Compound  Space group  Method  Remark  Effective mass of electrons [m_0]
Cs2HfBr2I4  C2/m  r2SCAN  doubtful  1.21
AlGaSi2O6  P31m, #157  LDA  -  1.13
TiSe2Cl2  P-1  r2SCAN+D3(BJ)  doubtful  2.57
Pb5SSe3Te  R3m  TM  doubtful  0.15
lithium mercury lead oxide Li2HgPbO4  I-42m, #121  PBEsol  doubtful: the gap is so narrow that the bands may be inverted  0.16
Rb3SeO4F  P-43m, #215  PBEsol  -  0.59
manganese hafnium fluoride MnHfF6  R-3, #148  HSE06  -  0.61
In2BiSbS6  Pmn21  r2SCAN  -  0.44
potassium palladium platinum hydride K4PdPtH4  Cmmm, #65  optB88-vdW  -  0.34
Li3H3As2  Pm, #6  r2SCAN  doubtful  0.56
TlAsSe2  R3m, #160  PBEsol  doubtful: the gap is so narrow that the bands may be inverted  0.12
calcium fluorosilicate (CaSiF6)  Fm-3m, #225  r2SCAN  -  0.63
HfZrGe2O8  I-4m2, #119  r2SCAN  -  0.53
LiBaBi  P-6m2  rev-vdW-DF2  -  0.07
Sr4SeTe2S  Cmmm, #65  r2SCAN+rVV10  -  0.35
scandium gallium nitride Sc5GaN6  Pmmm, #47  TASK  doubtful  0.32
Sr4Br3Cl5  Pm  PBEsol  -  0.37
K3Lu3SeS5  P31m, #157  r2SCAN  -  0.58
Li6Br2ICl3  P1, #1  r2SCAN  -  0.45
K2TeO4  I4/mmm  r2SCAN  -  0.65
RhClI2  C2/m  rVV10  -  0.92
SrCaSn2TeS3  Pm, #6  r2SCAN  doubtful  0.66
Ag2H6P2IBr  Pm  PBEsol  -  0.30
BeZn3S3Te  P3m1, #156  HSE06  -  0.22